Calculated properties

1. intermetallic Ca2Zn4InGa3 (P-4m2): r²SCAN lattice constant a 4.180 Å, c-axis length 11.23 Å
2. Al2Ga2PAs3 (Pmm2), V_{As}^{×} center (site 2 of 2), 32-atom cell, from the pure elements: GGA-PBEsol defect formation enthalpy ΔH_f 3.63 eV
3. intermetallic Au4Ag5InSn2 (P3m1), V_{Au}^{×} center (site 1 of 4), 48-atom cell, from the pure elements: HSE (remark: doubtful: it includes the strain energy of another functional's geometry) defect formation enthalpy ΔH_f 0.74 eV
4. La3PSe2 (P-3m1), V_{Se}^{×} center, 24-atom cell: vdW-DF2 DOS within ~0.4 eV of E_F 0.773 states/eV per atom
5. calcium bismuth sulfide (CaBi2S4) (R-3m): rVV10 average electron effective mass 0.26 mₑ
6. intermetallic PtCu4Ga (P-3m1), (10-10) facet, 14.4 Å film: SevenNet-l3i5 (machine-learned potential) surface energy γ 1.03 J m⁻²
7. B2 CoGa (Pm-3m), Pd substituting for Co, 1 in 16: PBEsol+DMFT largest long-lived d-shell local moment in the paramagnetic state 0.267 μB, largest equal-time local magnetic moment of any d shell 1.388 μB
8. Nb4AsP3 (Pmm2), Ti_{Nb} center (site 1 of 6), 1 in 16: BLYP (remark: doubtful: it includes the strain energy of another functional's geometry) energy of substitution -0.22 eV
9. intermetallic Fe2Pt4Pd3 (C2/m), (1 0 0) facet, 8.2 Å film: EV93 electron work function 4.08 eV
10. Sc2S2Se (Immm), (1 0 0) facet, 14.9 Å film: GGA-PBEsol VBM depth below vacuum 5.08 eV
11. intermetallic Ti6Ru4CuRh (I4/mmm): GGA-PBEsol formation energy -0.64 eV atom⁻¹
12. Zr8Ge2C3N3 (P-3m1): HSE DOS within ~0.4 eV of E_F 0.255 states/eV per atom
13. titanium nickel silicide (TiNiSi) (P-62m), V_{Si}^{×} center (next to 6 Ni and 3 Ti), 27-atom cell: GGA-PBEsol (remark: doubtful: the average over energy may be far from the value at the Fermi level itself, and can even change the other way) DOS within ~0.4 eV of E_F 0.696 states/eV per atom
14. magnesium zinc telluride (MgZnTe2) (Pnma): HSE calculated largest energy gap near the Fermi level 2.623 eV, calculated HOMO-LUMO gap 2.623 eV
15. TiMoAuAl (Pmmm), Hf substituting for Ti, 1 in 8: r²SCAN+SOC DOS within ~0.4 eV of E_F 0.595 states/eV per atom
16. β-PbLi, In_{Pb} center, 1 in 16: r²SCAN lattice constant a 3.531 Å, average nearest-neighbor distance at the 8-coordinate dopant site 3.041 Å, volume change per atom -0.847 %
17. intermetallic YGa6 (P4/nbm): r²SCAN calculated band gap 0.00 eV
18. In6PAs2Sb3 (P3m1), Te_{As} center (site 2 of 2), 1 in 6: mBEEF (remark: doubtful: it includes the strain energy of another functional's geometry) energy of substitution 0.17 eV
19. LaOH (R-3m), (11-20) facet, 8.0 Å film: HSE EA 1.03 eV
20. yttrium aluminum carbide (Y3AlC) (Pm-3m), Hg_{Al} center, 1 in 8: HSE (remark: doubtful: the moment doesn't fit the electron count, so bands are partly filled on this k-mesh) calculated HOMO-LUMO gap 0.000 eV, total magnetization of the cell 0.750 μB, largest local magnetic moment (spin contribution) 0.113 μB
21. Ga3In3Se4Te2 (Cm), 2D sheet, 1 layer: r²SCAN+D4 (remark: doubtful) EA 4.00 eV
22. intermetallic Pd6CuAl2 (Fmmm), (1 0 0) facet, 8.0 Å film: BLYP DOS within ~0.2 eV of E_F 0.305 states/eV per atom
23. Ga3Sr3Si2SbO14 (P321), In_{Ga} center, 1 in 6: HSE energy of substitution 1.35 eV
24. intermetallic Y2Ag2Sn (P4/mbm), (1 0 0) facet, 11.4 Å film: HSE electron work function 3.14 eV